First-principles data

SiH<sub>3</sub>CH<sub>3</sub>* → SiH<sub>2</sub>CH<sub>3</sub>* + H* on Ni/Si-terminated NiSi(111) by rev-vdW-DF2 -> Si-H distance in the transition state (breaking bond) 1.78 Å, magnitude of the transition state's imaginary frequency (rigid slab) 32 cm-1, net Bader charge on the adsorbate in the transition state 0.03 e, zero-point correction to the forward barrier -0.01 eV